DFT results

When Y2Ni12P7 (space group #174) (r2SCAN structure) is calculated with r²SCAN + SOC + Boltzmann transport with a constant mean free path (remark: the same calculation in r2SCAN missed its lab check; so anisotropic that a polycrystal's value can lie far from the mean), the effective carrier density derived from the magnitude of the averaged Hall coefficient at 295 K is 1.30 ×10²² cm⁻³ and the Hall mobility μH at 295 K per nanometer of mean free path is 1.71 cm²/Vs.
We ran r²SCAN + SOC + Boltzmann transport with a constant mean free path on HfCuSi2 (space group #129) (r2SCAN structure) (remark: the same calculation in r2SCAN missed its lab check) and found that its effective carrier density derived from the magnitude of the averaged Hall coefficient at 295 K is 1.35 ×10²² cm⁻³ and its Hall mobility μH at 295 K per nanometer of mean free path is 3.09 cm²/Vs.
When rocksalt ScS (r2SCAN structure) is calculated with HSE06 + Boltzmann transport with a constant mean free path (remark: the same calculation in r2SCAN missed its lab check), the effective carrier density derived from the magnitude of the averaged Hall coefficient at 295 K is 3.49 ×10²² cm⁻³ and the Hall mobility μH at 295 K per nanometer of mean free path is 2.08 cm²/Vs.
When Na (space group #229) (r2SCAN structure) is calculated with HSE06 + Boltzmann transport with a constant mean free path (remark: the same calculation in r2SCAN missed its lab check), the effective carrier density derived from the magnitude of the averaged Hall coefficient at 295 K is 2.66 ×10²² cm⁻³ and the Hall mobility μH at 295 K per nanometer of mean free path is 1.65 cm²/Vs.
When YNiIn (space group #189) (r2SCAN structure) is calculated with HSE06 + Boltzmann transport with a constant mean free path (remark: the same calculation in r2SCAN missed its lab check; so anisotropic that a polycrystal's value can lie far from the mean), the effective carrier density derived from the magnitude of the averaged Hall coefficient at 295 K is 3.06 ×10²² cm⁻³ and the Hall mobility μH at 295 K per nanometer of mean free path is 1.47 cm²/Vs.
When Y2Ni2In (space group #65) (r2SCAN structure, axes c < a < b) is calculated with r²SCAN + Boltzmann transport with a constant mean free path (remark: this method missed its lab check; the bands' parts of the mean Hall coefficient nearly cancel, so unequal scattering could change even its sign; so anisotropic that a polycrystal's value can lie far from the mean), the effective carrier density derived from the magnitude of the averaged Hall coefficient at 295 K is 8.89 ×10²² cm⁻³ and the Hall mobility μH at 295 K per nanometer of mean free path is 0.488 cm²/Vs.
We ran PBEsol + Boltzmann transport with a constant mean free path on Li2PdH2 (space group #139) (r2SCAN structure) (remark: the same calculation in r2SCAN missed its lab check; so anisotropic that a polycrystal's value can lie far from the mean) and found that its effective carrier density derived from the magnitude of the averaged Hall coefficient at 295 K is 1.15 ×10²² cm⁻³ and its Hall mobility μH at 295 K per nanometer of mean free path is 1.60 cm²/Vs.
When BaIr2P2 (space group #139) (r2SCAN structure) is calculated with HSE06 + Boltzmann transport with a constant mean free path (remark: the same calculation in r2SCAN missed its lab check), the effective carrier density derived from the magnitude of the averaged Hall coefficient at 295 K is 69.9 ×10²² cm⁻³ and the Hall mobility μH at 295 K per nanometer of mean free path is 0.0585 cm²/Vs.
When La3Ni4Ga2 (space group #12) (r2SCAN structure, axes b < c < a) is calculated with r²SCAN + Boltzmann transport with a constant mean free path (remark: this method missed its lab check; the bands' parts of the mean Hall coefficient nearly cancel, so unequal scattering could change even its sign), the effective carrier density derived from the magnitude of the averaged Hall coefficient at 295 K is 3.73 ×10²² cm⁻³ and the Hall mobility μH at 295 K per nanometer of mean free path is 0.919 cm²/Vs.
When half-Heusler MgCuSb (space group #216) (r2SCAN structure) is calculated with PBEsol + Boltzmann transport with a constant mean free path (remark: the same calculation in r2SCAN missed its lab check), the effective carrier density derived from the magnitude of the averaged Hall coefficient at 295 K is 3.18 ×10²² cm⁻³ and the Hall mobility μH at 295 K per nanometer of mean free path is 0.497 cm²/Vs.
We ran HSE06 + Boltzmann transport with a constant mean free path on CaNiGa2 (space group #63) (r2SCAN structure, axes a < c < b) (remark: the same calculation in r2SCAN missed its lab check) and found that its effective carrier density derived from the magnitude of the averaged Hall coefficient at 295 K is 13.0 ×10²² cm⁻³ and its Hall mobility μH at 295 K per nanometer of mean free path is 0.377 cm²/Vs.
We ran r²SCAN + SOC + Boltzmann transport with a constant mean free path on YMg4Cu (space group #65) (r2SCAN structure, axes c < a < b) (remark: the same calculation in r2SCAN missed its lab check; so anisotropic that a polycrystal's value can lie far from the mean) and found that its effective carrier density derived from the magnitude of the averaged Hall coefficient at 295 K is 5.52 ×10²² cm⁻³ and its Hall mobility μH at 295 K per nanometer of mean free path is 0.559 cm²/Vs.